DFT results

1. zinc-blende GaAs (#216), Ga vacancy neighboring N replacing As, charge -1, spin 1, about Cs symmetry, nucleus: As with 3 Ga at 2.44 to 2.46 Å, with the most spin, mean of 2 alike: PBEsol on HSE06 geometries ⁷⁵As nuclear quadrupole coupling constant 26.7 MHz, N↑ − N↓ in the atom's Voronoi cell 0.302 electrons